r2SCAN+rVV10 run on Pca2₁ Hf₀.₇₅Zr₀.₂₅O₂ with 6.25% Gd on cation sites, compensated by vacancies on 1.56% of O sites, fully relaxed, one Hf₂₃Zr₇Gd₂O₆₃ SQS, uniform switching through the tetragonal P4_2/nmc structure (remark: not checked against measurements; the tetragonal structure is distorted) finished: transition-state energy for polarization switching, relative to the initial polar state = 59.6 meV per formula unit, energy of the switched state referenced to the as-built state, dopants staying on the same sites = 23.0 meV per formula unit, Ps = ΔP/2 along the c axis = 49.0 μC cm⁻²
LDA run on polar Pca2₁ phase of HfO₂ with 6.25 cat.% Al and 6.25 cat.% V, zero pressure, single Hf₂₈Al₂V₂O₆₄ SQS realization, lowest switching path found with all atoms free to move independently, 32 f.u. (remark: not checked against measurements; the path passes a structure below both polar states) finished: transition-state energy for polarization switching, relative to the initial polar state = 21.3 meV per formula unit
r2SCAN run on Pca2₁ HfO₂ with 6.25% Ca on cation sites, compensated by vacancies on 3.12% of O sites, (001) layer under equibiaxial strain of -2%, one Hf₃₀Ca₂O₆₂ special quasi-random cell, domain-wall-free switching with interchange of spacer and polar sublayers (remark: not checked against measurements) finished: transition-state energy for polarization switching, relative to the initial polar state = 77.4 meV per formula unit, energy of the switched state referenced to the as-built state, dopants staying on the same sites = 54.6 meV per formula unit, Ps = ΔP/2 along the c axis = 50.7 μC cm⁻²
r2SCAN run on polar Pca2₁ phase of Hf₀.₅Zr₀.₅O₂ with 6.25 cat.% Al and 6.25 cat.% Ta, (001) thin film, in-plane biaxial strain -2%, one Hf₁₄Zr₁₄Al₂Ta₂O₆₄ quasirandom supercell, homogeneous ferroelectric switching along the Pbcm path in which O²⁻ penetrates the cation planes (remark: not checked against measurements) finished: transition-state energy for polarization switching, relative to the initial polar state = 137.9 meV per formula unit, energy of the switched state referenced to the as-built state, dopants staying on the same sites = 2.6 meV per formula unit, Ps = ΔP/2 along the c axis = 71.8 μC cm⁻²
r2SCAN run on wurtzite AlN co-doped with Zn (25% of cation sites) and Ge (25% of cation sites), zero pressure, single Al₂₄Zn₁₂Ge₁₂N₄₈ SQS realization, lowest switching path found with all atoms free to move independently, 48 f.u. (remark: not checked against measurements) finished: transition-state energy for polarization switching, relative to the initial polar state = 100.8 meV per formula unit
PBEsol run on wurtzite AlN with B on 8.33% of the cation sites and Y on 8.33% of the cation sites, stress-free, one quasi-random Al40B4Y4N48 cell, uniform polarization reversal through the layered hexagonal structure (remark: not checked against measurements) finished: transition-state energy for polarization switching, relative to the initial polar state = 236.2 meV per formula unit, energy of the switched state referenced to the as-built state, dopants staying on the same sites = -10.2 meV per formula unit
r2SCAN run on polar Pca2₁ phase of Hf₀.₅Zr₀.₅O₂ with 9.38 cat.% Y and 9.38 cat.% V, no applied stress, Hf₁₃Zr₁₃Y₃V₃O₆₄ quasirandom supercell (one configuration), homogeneous reversal via polar-spacer layer interchange (remark: not checked against measurements; the polar phase is strongly distorted) finished: transition-state energy for polarization switching, relative to the initial polar state = 28.1 meV per formula unit, energy of the switched state referenced to the as-built state, dopants staying on the same sites = 13.8 meV per formula unit, Ps = ΔP/2 along the c axis = 34.8 μC cm⁻²
LDA run on wurtzite-type AlN with yttrium substituted on 8.33% of the cation sites, (0001) film, εxx = εyy = -2%, single SQS cell (Al₄₄Y₄N₄₈), lowest unconstrained switching pathway found, 48 f.u. switched (remark: not checked against measurements) finished: transition-state energy for polarization switching, relative to the initial polar state = 77.2 meV per formula unit
r2SCAN+rVV10 run on Pca2₁ Hf₀.₅Zr₀.₅O₂ with 6.25% Ag on cation sites, compensated by vacancies on 4.69% of O sites, fully relaxed, one Hf₁₅Zr₁₅Ag₂O₆₁ SQS, uniform shift-across (SA) switching path through Pbcm, O passing through the cation planes (remark: not checked against measurements) finished: transition-state energy for polarization switching, relative to the initial polar state = 171.6 meV per formula unit, energy of the switched state referenced to the as-built state, dopants staying on the same sites = 19.2 meV per formula unit, Ps = ΔP/2 along the c axis = 65.9 μC cm⁻²
PBEsol run on wurtzite Al₀.₇₅Sc₀.₂₅N with 4.17% Ca on the cation sublattice and 4.17% O on the anion sublattice, zero pressure, single Al₃₄Sc₁₂Ca₂N₄₆O₂ SQS realization, lowest switching path found with all atoms free to move independently, 48 f.u. (remark: not checked against measurements) finished: transition-state energy for polarization switching, relative to the initial polar state = 65.4 meV per formula unit
PBEsol run on Pca2₁ HfO₂ with 6.25% Y on cation sites, compensated by vacancies on 1.56% of O sites, (001) epitaxial film, biaxial strain of -3%, alloy modelled by one Hf₃₀Y₂O₆₃ SQS, spatially uniform switching via a tetragonal structure (remark: not checked against measurements) finished: transition-state energy for polarization switching, relative to the initial polar state = 62.3 meV per formula unit, energy of the switched state referenced to the as-built state, dopants staying on the same sites = 20.0 meV per formula unit, Ps = ΔP/2 along the c axis = 57.4 μC cm⁻²
HSE06 on r2SCAN+rVV10 geometries run on wurtzite-type BeO with zinc substituted on 8.33% of the cation sites, zero pressure, single Be₄₄Zn₄O₄₈ SQS realization, lowest switching path found with all atoms free to move independently, 48 f.u. (remark: not checked against measurements) finished: transition-state energy for polarization switching, relative to the initial polar state = 45.9 meV per formula unit
r2SCAN+rVV10 run on wurtzite GaN co-doped with Ca (8.33% of cation sites) and Si (8.33% of cation sites), (0001) film, εxx = εyy = +2%, single SQS cell (Ga₄₀Ca₄Si₄N₄₈), lowest unconstrained switching pathway found, 48 f.u. switched (remark: not checked against measurements) finished: transition-state energy for polarization switching, relative to the initial polar state = 88.4 meV per formula unit
r2SCAN run on wurtzite AlN co-doped with Ca (16.7% of cation sites) and Ti (16.7% of cation sites), (0001) film, εxx = εyy = -3%, single SQS cell (Al₃₂Ca₈Ti₈N₄₈), lowest unconstrained switching pathway found, 48 f.u. switched (remark: not checked against measurements) finished: transition-state energy for polarization switching, relative to the initial polar state = 55.4 meV per formula unit
PBEsol run on Pca2₁ HfO₂ with 6.25% Er on cation sites, compensated by vacancies on 1.56% of O sites, (001) thin film, in-plane biaxial strain 0%, one Hf₃₀Er₂O₆₃ quasirandom supercell, homogeneous ferroelectric switching along the Pbcm path in which O²⁻ penetrates the cation planes (remark: not checked against measurements) finished: transition-state energy for polarization switching, relative to the initial polar state = 167.7 meV per formula unit, energy of the switched state referenced to the as-built state, dopants staying on the same sites = 2.7 meV per formula unit, Ps = ΔP/2 along the c axis = 67.1 μC cm⁻²
r2SCAN+rVV10 run on wurtzite AlN co-doped with Li (8.33% of cation sites) and P (8.33% of cation sites), fully relaxed, one Al₄₀Li₄P₄N₄₈ SQS, uniform switching through the layered hexagonal (P6_3/mmc) structure (remark: not checked against measurements) finished: transition-state energy for polarization switching, relative to the initial polar state = 160.6 meV per formula unit, energy of the switched state referenced to the as-built state, dopants staying on the same sites = 10.6 meV per formula unit, Ps = ΔP/2 along the c axis = 134.7 μC cm⁻²
r2SCAN+rVV10 run on Pca2₁ Hf₀.₅Zr₀.₅O₂ with 3.12% Sr on cation sites, compensated by vacancies on 1.56% of O sites, (001) layer under equibiaxial strain of +1%, one Zr₁₆Hf₁₅SrO₆₃ special quasi-random cell, domain-wall-free switching with interchange of spacer and polar sublayers (remark: not checked against measurements) finished: transition-state energy for polarization switching, relative to the initial polar state = 36.2 meV per formula unit, energy of the switched state referenced to the as-built state, dopants staying on the same sites = 16.3 meV per formula unit, Ps = ΔP/2 along the c axis = 45.8 μC cm⁻²
HSE06 on r2SCAN+rVV10 geometries run on Pca21 ZrO₂ with Se replacing 6.25% of the anions, free of stress, Zr₃₂O₆₀Se₄ per cell, coherent 180° polarization switching through the tetragonal (t) phase (remark: not checked against measurements; the tetragonal structure is no minimum here, so the path may pass by others) finished: transition-state energy for polarization switching, relative to the initial polar state = 169.5 meV per formula unit
PBEsol run on Pca2₁ ZrO₂ with 6.25% Ga on cation sites, compensated by vacancies on 1.56% of O sites, (001) thin film, in-plane biaxial strain -3%, one Zr₃₀Ga₂O₆₃ quasirandom supercell, homogeneous ferroelectric switching along the Pbcm path in which O²⁻ penetrates the cation planes (remark: not checked against measurements) finished: transition-state energy for polarization switching, relative to the initial polar state = 89.5 meV per formula unit, energy of the switched state referenced to the as-built state, dopants staying on the same sites = 11.7 meV per formula unit, Ps = ΔP/2 along the c axis = 69.3 μC cm⁻²
PBEsol run on Pca2₁ Hf₀.₇₅Zr₀.₂₅O₂ with 6.25% Al on cation sites, compensated by vacancies on 1.56% of O sites, fully relaxed, one Hf₂₃Zr₇Al₂O₆₃ SQS, uniform switching through the tetragonal P4_2/nmc structure (remark: not checked against measurements; the tetragonal structure is distorted) finished: transition-state energy for polarization switching, relative to the initial polar state = 51.3 meV per formula unit, energy of the switched state referenced to the as-built state, dopants staying on the same sites = 33.3 meV per formula unit, Ps = ΔP/2 along the c axis = 45.0 μC cm⁻²
LDA run on wurtzite AlN co-doped with Mg (8.33% of cation sites) and Zr (8.33% of cation sites), +2% biaxially strained (0001) film, disorder represented by a single Al₄₀Mg₄Zr₄N₄₈ SQS, concerted polarization flip through the flat-layered hexagonal structure (remark: not checked against measurements) finished: transition-state energy for polarization switching, relative to the initial polar state = 161.2 meV per formula unit, energy of the switched state referenced to the as-built state, dopants staying on the same sites = 0.4 meV per formula unit, Ps = ΔP/2 along the c axis = 111.9 μC cm⁻²
PBEsol run on Pca2₁ Hf₀.₇₅Zr₀.₂₅O₂ with 3.12% Sr on cation sites, compensated by vacancies on 1.56% of O sites, fully relaxed, one Hf₂₃Zr₈SrO₆₃ SQS, uniform shift-across (SA) switching path through Pbcm, O passing through the cation planes (remark: not checked against measurements) finished: transition-state energy for polarization switching, relative to the initial polar state = 154.8 meV per formula unit, energy of the switched state referenced to the as-built state, dopants staying on the same sites = -1.1 meV per formula unit, Ps = ΔP/2 along the c axis = 65.3 μC cm⁻²
PBEsol run on Pca21 ZrO₂ with S replacing 1.56% of the anions, zero stress, Zr₃₂O₆₃S supercell, lowest-energy unconstrained polarization switching path found for 32 formula units (remark: not checked against measurements; its saddle is one of uniform reversal) finished: transition-state energy for polarization switching, relative to the initial polar state = 41.8 meV per formula unit
r2SCAN run on polar orthorhombic (Pca21) Hf0.5Zr0.5O2 with Mg on 3.12% of the cation sites and Ta on 6.25% of the cation sites, stress-free, one quasi-random Zr15Hf14Ta2MgO64 cell, uniform polarization reversal with oxygen crossing the cation planes, through Pbcm (remark: not checked against measurements) finished: transition-state energy for polarization switching, relative to the initial polar state = 156.9 meV per formula unit, energy of the switched state referenced to the as-built state, dopants staying on the same sites = -1.5 meV per formula unit, Ps = ΔP/2 along the c axis = 69.5 μC cm⁻²
PBEsol run on wurtzite AlN co-doped with Zn (16.7% of cation sites) and Hf (16.7% of cation sites), +3% biaxially strained (0001) film, disorder represented by a single Al₃₂Zn₈Hf₈N₄₈ SQS, concerted polarization flip through the flat-layered hexagonal structure (remark: not checked against measurements) finished: transition-state energy for polarization switching, relative to the initial polar state = 121.2 meV per formula unit, energy of the switched state referenced to the as-built state, dopants staying on the same sites = -6.6 meV per formula unit, Ps = ΔP/2 along the c axis = 100.6 μC cm⁻²
PBEsol run on wurtzite GaN with Li on 4.17% of the cation sites and Ta on 4.17% of the cation sites, stress-free, one quasi-random Ga44Li2Ta2N48 cell, uniform polarization reversal through the layered hexagonal structure (remark: not checked against measurements) finished: transition-state energy for polarization switching, relative to the initial polar state = 365.0 meV per formula unit, energy of the switched state referenced to the as-built state, dopants staying on the same sites = 2.8 meV per formula unit, Ps = ΔP/2 along the c axis = 131.8 μC cm⁻²
r2SCAN+rVV10 run on polar orthorhombic HfO₂ with Ti substituting for 6.25% of the cations, (001) layer under equibiaxial strain of +1%, one Hf₃₀Ti₂O₆₄ special quasi-random cell, domain-wall-free switching with interchange of spacer and polar sublayers (remark: not checked against measurements; the path passes a structure below both polar states) finished: transition-state energy for polarization switching, relative to the initial polar state = 35.1 meV per formula unit
PBEsol run on polar orthorhombic (Pca21) Hf0.5Zr0.5O2 with N on 3.12% of the anion sites and compensating vacancies on 1.56% of the O sites, (111) film at +2% biaxial strain, one quasi-random Hf16Zr16O61N2 cell, uniform polarization reversal with the polar and spacer layers swapping roles (remark: not checked against measurements) finished: transition-state energy for polarization switching, relative to the initial polar state = 42.2 meV per formula unit, energy of the switched state referenced to the as-built state, dopants staying on the same sites = 27.8 meV per formula unit, Ps = ΔP/2 along the c axis = 45.5 μC cm⁻²
r2SCAN+rVV10 run on wurtzite GaN co-doped with Mg (16.7% of cation sites) and Ge (16.7% of cation sites), fully relaxed, one Ga₃₂Mg₈Ge₈N₄₈ SQS, uniform switching through the layered hexagonal (P6_3/mmc) structure (remark: not checked against measurements) finished: transition-state energy for polarization switching, relative to the initial polar state = 407.6 meV per formula unit, energy of the switched state referenced to the as-built state, dopants staying on the same sites = 1.7 meV per formula unit, Ps = ΔP/2 along the c axis = 132.1 μC cm⁻²
PBEsol run on wurtzite GaN with Mg on 8.33% of the cation sites and Zr on 8.33% of the cation sites, (0001) film at 0% biaxial strain, one quasi-random Ga40Mg4Zr4N48 cell, lowest unconstrained path found for polarization reversal in 48 formula units (remark: not checked against measurements) finished: transition-state energy for polarization switching, relative to the initial polar state = 97.0 meV per formula unit
r2SCAN run on Pca2₁ Hf₀.₅Zr₀.₅O₂ with 3.12% Ba on cation sites, compensated by vacancies on 1.56% of O sites, (001) film, εxx = εyy = -2%, single SQS cell (Zr₁₆Hf₁₅BaO₆₃), lowest unconstrained switching pathway found, 32 f.u. switched (remark: not checked against measurements) finished: transition-state energy for polarization switching, relative to the initial polar state = 29.7 meV per formula unit
r2SCAN+rVV10 run on wurtzite AlN co-doped with Ca (16.7% of cation sites) and Zr (16.7% of cation sites), -3% biaxially strained (0001) film, disorder represented by a single Al₃₂Ca₈Zr₈N₄₈ SQS, concerted polarization flip through the flat-layered hexagonal structure (remark: not checked against measurements; the saddle didn't fully converge) finished: transition-state energy for polarization switching, relative to the initial polar state = 449.3 meV per formula unit